Compound  Space group  Case  Method  Remark  Result
Nb2MnFeIr2Al2  P-4m2, #115  under biaxial strain of +1.5% in the (001) plane  MACE-MPA-0 (machine-learned potential)  -  volume 14.5 Å^3/atom
Ga3Al5N7As  P3m1, #156  -  PET-OMat-S (machine-learned potential)  without LO-TO splitting  highest Γ-point phonon frequency 789 cm^-1
AuSi6F5  Cmcm, #63  -  DFT-LDA  doubtful: it relaxed to a cell whose proportions differ from the given one's by over 8%  formation energy from the elements -1.03 eV per atom
MnNF  Pmn2_1, #31  under an applied pressure of 2 GPa  HSE  -  calculated min. direct gap 1.336 eV; maximum local spin moment 2.830 μ_B